Calculated properties

With r2SCAN+SOC, we obtain for a neutral Bi vacancy defect in BaBi2Mg2 in #139 (relative to the pure elements, supercell of 45 atoms) an E_f of 2.58 eV.
With r²SCAN, we obtain for a neutral Zn interstitial in Ba3Pt4Zn7 in P-1 (28-atom cell, from the pure elements) an E_f of 0.53 eV.